Formula  System  Method  Remark  Result
amorphous Ga-Zn oxide (Ga:Zn = 1:2)  O atom (of a hydroxyl; neighbours Zn at 1.97 Å (which has 4 O), Zn at 2.07 Å (4 O), Zn at 2.08 Å (4 O); H at 0.973 Å; 0.97 Å from the defect) at interstitial H (charge +1; as a hydroxyl; nearest metals Zn at 2.5 Å, Zn at 2.5 Å, Zn at 2.5 Å, Zn at 2.8 Å and Zn at 2.8 Å), 1 eV broadening, energy scale calibrated to ZnO's measured peak  LAK with a full core hole on r2SCAN geometries  not checked against measurements; a learned potential made the glass  X-ray absorption cross-section σ at O K-edge peak 1 of 4 1.83 Mb; maximum cross-section σ$_{max}$ of O K-edge absorption peak 2 of 4 1.03 Mb; maximum cross-section of the 3rd of 4 peaks in the O K-edge absorption spectrum 0.51 Mb; σ$_{abs}$ at the 4th of 4 O K-edge maxima 0.43 Mb
amorphous InGaZnO4 (cooled at 3 K/ps)  O atom (neighbours Ga at 1.81 Å (which has 4 O), Zn at 1.97 Å (4 O), Zn at 2.04 Å (5 O)), defect-free, quenched sample 6, 1 eV broadening, energy scale calibrated to ZnO's measured peak  LAK with a full core hole on r2SCAN geometries  not checked against measurements; a learned potential made the glass  X-ray absorption cross-section σ at O K-edge peak 1 of 2 0.97 Mb; maximum cross-section σ$_{max}$ of O K-edge absorption peak 2 of 2 0.61 Mb
amorphous InZnO_x (In/Zn = 2/1)  O atom (neighbours In at 2.17 Å (which has 5 O), In at 2.18 Å (4 O), In at 2.26 Å (6 O), In at 2.30 Å (6 O); 3.77 Å from the defect) at an O vacancy (charge 0; the missing O was bonded to 2 In and 1 Zn; nearest metals In at 1.5 Å, In at 1.9 Å, Zn at 2.1 Å, Zn at 3.6 Å and In at 3.6 Å), 1 eV broadening, energies calibrated against the measured ZnO peak  LAK with a full core hole on r2SCAN geometries  not checked against measurements; a learned potential made the glass; includes a lasting rearrangement of the glass  X-ray absorption cross-section σ at O K-edge peak 1 of 2 0.99 Mb; maximum cross-section σ$_{max}$ of O K-edge absorption peak 2 of 2 0.76 Mb
In-Ga-Zn oxide (amorphous, 2:3:1 metal atomic ratio)  O atom (neighbours Ga at 1.87 Å (which has 6 O), In at 2.08 Å (6 O), In at 2.12 Å (5 O); 3.84 Å from the defect) at an O vacancy (charge +2; the missing O was bonded to 2 In and 2 Zn; nearest metals In at 1.8 Å, Zn at 2.0 Å, Zn at 2.3 Å, In at 3.0 Å and Ga at 3.3 Å), 1 eV broadening, energies calibrated against the measured ZnO peak  r2SCAN with half a core hole  not checked against measurements; a learned potential made the glass  X-ray absorption cross-section σ at O K-edge peak 1 of 5 0.85 Mb; maximum cross-section σ$_{max}$ of O K-edge absorption peak 2 of 5 0.77 Mb; maximum cross-section of the 3rd of 5 peaks in the O K-edge absorption spectrum 0.73 Mb; σ$_{abs}$ at the 4th of 5 O K-edge maxima 1.06 Mb; σ$_{abs}$ at the 5th of 5 O K-edge maxima 0.44 Mb
In-Ga-Zn oxide (amorphous, 1:4:1 metal atomic ratio)  O atom (of a hydroxyl; neighbours Ga at 1.91 Å (which has 5 O), In at 2.22 Å (5 O), Ga at 2.30 Å (5 O); H at 1.022 Å; 1.02 Å from the defect) at interstitial H (charge +1; as a hydroxyl; nearest metals Ga at 2.3 Å, In at 2.5 Å, In at 2.5 Å, Ga at 2.6 Å and Ga at 2.8 Å), 1 eV broadening, energies calibrated against the measured ZnO peak  r2SCAN with half a core hole  not checked against measurements; a learned potential made the glass  X-ray absorption cross-section σ at O K-edge peak 1 of 2 0.70 Mb; maximum cross-section σ$_{max}$ of O K-edge absorption peak 2 of 2 1.80 Mb
amorphous InZnO_x (In/Zn = 1/2)  O atom (neighbours Zn at 1.97 Å (which has 4 O), Zn at 2.02 Å (4 O), Zn at 2.12 Å (5 O), In at 2.44 Å (6 O)), defect-free, melt-quenched sample 3, broadened by 1 eV, energy scale aligned to the experimental peak of ZnO  r2SCAN with a full core hole  not checked against measurements; a learned potential made the glass  X-ray absorption cross-section σ at O K-edge peak 1 of 3 1.03 Mb; maximum cross-section σ$_{max}$ of O K-edge absorption peak 2 of 3 0.65 Mb; maximum cross-section of the 3rd of 3 peaks in the O K-edge absorption spectrum 0.51 Mb
amorphous In-Ga oxide (In:Ga = 1:5)  O atom (neighbours Ga at 1.84 Å (which has 4 O), Ga at 1.87 Å (5 O), In at 2.39 Å (6 O)), defect-free, quenched sample 2, 1 eV broadening, energy scale calibrated to ZnO's measured peak  r2SCAN with a full core hole  not checked against measurements; a learned potential made the glass  X-ray absorption cross-section σ at O K-edge peak 1 of 2 1.13 Mb; maximum cross-section σ$_{max}$ of O K-edge absorption peak 2 of 2 1.05 Mb
In-Ga-Zn oxide (amorphous, 1:3:6 metal atomic ratio)  O atom (neighbours Ga at 1.83 Å (which has 4 O), Ga at 1.84 Å (4 O), Zn at 1.99 Å (4 O)), defect-free, melt-quenched sample 7, broadened by 1 eV, energy scale aligned to the experimental peak of ZnO  r2SCAN with a full core hole  not checked against measurements; a learned potential made the glass  X-ray absorption cross-section σ at O K-edge peak 1 of 2 1.30 Mb; maximum cross-section σ$_{max}$ of O K-edge absorption peak 2 of 2 0.93 Mb
In-Ga-Zn oxide (amorphous, 4:2:3 metal atomic ratio)  O atom (of a hydroxyl; neighbours Zn at 1.98 Å (which has 4 O), In at 2.17 Å (5 O), In at 2.58 Å (5 O); H at 0.982 Å; 0.98 Å from the defect) at interstitial H (charge +1; as a hydroxyl; nearest metals Zn at 2.5 Å, In at 2.6 Å, In at 2.9 Å, In at 3.1 Å and Ga at 3.2 Å), 1 eV broadening, energies calibrated against the measured ZnO peak  r2SCAN with a full core hole  not checked against measurements; a learned potential made the glass  X-ray absorption cross-section σ at O K-edge peak 1 of 2 0.79 Mb; maximum cross-section σ$_{max}$ of O K-edge absorption peak 2 of 2 1.48 Mb
amorphous InGaO_x (In/Ga = 1/2)  O atom (neighbours Ga at 1.91 Å (which has 5 O), In at 2.07 Å (5 O), In at 2.15 Å (7 O)), defect-free, melt-quenched sample 3, broadened by 1 eV, energy scale aligned to the experimental peak of ZnO  r2SCAN with a full core hole  not checked against measurements; a learned potential made the glass  X-ray absorption cross-section σ at O K-edge peak 1 of 3 0.92 Mb; maximum cross-section σ$_{max}$ of O K-edge absorption peak 2 of 3 0.79 Mb; maximum cross-section of the 3rd of 3 peaks in the O K-edge absorption spectrum 0.75 Mb
In-Ga-Zn oxide (amorphous, 3:2:1 metal atomic ratio)  O atom (neighbours Ga at 1.86 Å (which has 4 O), Ga at 1.93 Å (5 O), In at 2.28 Å (6 O), In at 2.37 Å (6 O)), defect-free, melt-quenched sample 8, broadened by 1 eV, energy scale aligned to the experimental peak of ZnO  r2SCAN with half a core hole  not checked against measurements; a learned potential made the glass  X-ray absorption cross-section σ at O K-edge peak 1 of 3 1.17 Mb; maximum cross-section σ$_{max}$ of O K-edge absorption peak 2 of 3 1.02 Mb; maximum cross-section of the 3rd of 3 peaks in the O K-edge absorption spectrum 1.05 Mb
amorphous GaZnO_x (Ga/Zn = 1/5)  O atom (neighbours Zn at 1.90 Å (which has 4 O), Zn at 1.94 Å (4 O), Zn at 1.95 Å (4 O), Zn at 1.99 Å (4 O)), defect-free, melt-quenched sample 7, broadened by 1 eV, energy scale aligned to the experimental peak of ZnO  r2SCAN with a full core hole  not checked against measurements; a learned potential made the glass  X-ray absorption cross-section σ at O K-edge peak 1 of 3 0.77 Mb; maximum cross-section σ$_{max}$ of O K-edge absorption peak 2 of 3 1.03 Mb; maximum cross-section of the 3rd of 3 peaks in the O K-edge absorption spectrum 0.44 Mb